Compound  Case  Theory  Remark  Result
4H-silicon carbide  carbon-phosphorus pair (C_Si–P_Si), 4H polytype, charge 0, spin 1/2, on the quasi-cubic site of Si and the quasi-cubic site of Si, about C1 symmetry, nucleus: Si with 4 C at 1.88 to 1.89 Å, 2.67 Å from the atom with the most spin  hybrid DFT (HSE06)  this charge is never the stable one; the isotropic part lacks core polarization  ²⁹Si Fermi contact term -65.6 MHz; anisotropic ²⁹Si hyperfine constant b (A∥ = a + 2b) -3.28 MHz
BaZrO3 (perovskite, 8 f.u.) with 1 Al-for-Zr and 1 Ta-for-Zr substitutions  lowest arrangement found, stress-free, space group Pm-3m  r2SCAN+rVV10  not checked against measurements  average Ba–ligand bond length 2.923 angstrom; minimum Ba bond distance d_min 2.839 angstrom; Ba-site ECoN 11.8; largest barium shift from the ideal position 0.11 angstrom; average Zr–ligand bond length 2.092 angstrom; minimum Zr bond distance d_min 2.065 angstrom